First-principles data

| Compound | Case | Functional | Remark | Hf 4f7/2 XPS chemical shift relative to hafnium bonded to 3 N and 5 C in gaseous cyclopentadienyl tris(dimethylamino)hafnium [eV] | Initial-state part of the Hf 4f7/2 shift (relative to Hf bonded to 3 N and 5 C in gaseous HfCp(NMe2)3) [eV] | Final-state (screening) part of the Hf 4f7/2 shift (relative to Hf bonded to 3 N and 5 C in gaseous HfCp(NMe2)3) [eV] |
|---|---|---|---|---|---|---|
| non-crystalline HfO₂ carrying 6.7 OH per nm² of surface | Hf atom (in C7H12HfNO; bonded to N, O and 5 C, and to 2 O of the surface) of the adsorbed product of the step O-Hf(C5H5)(NMe2)2* + H2O → O-Hf(C5H5)(NMe2)(OH)* + HNMe2 (earlier: HfCp(NMe2)3 binds at O-H and loses NMe2 as HNMe2), areal coverage of 0.84 per square nanometer | r²SCAN ΔSCF on r²SCAN+rVV10 geometries | not checked against measurements; one small patch, and a learned potential made the glass; the product may have lower forms; less sure for a transition metal in a compound | -0.05 | 0.61 | -0.66 |